First-principles data

With HSEsol+SOC, we obtain for Ta3Nb3Ir2 (R32, No. 155) a theoretical band gap of 0.00 eV. Calculations on Sc2C3N6 (C2/m, No. 12) with SCAN yield a theoretical band gap of 2.07 eV. Calculations on ZnTaN2 (P4/mmm, No. 123) (lattice fixed to that of MgTaN2) with DFT-PBEsol yield a theoretical band gap of 0.00 eV. With optPBE-vdW, we obtain for HgZnSSe (R3m, No. 160) (-1.5% equibiaxial strain in (0001)) a theoretical band gap of 0.00 eV.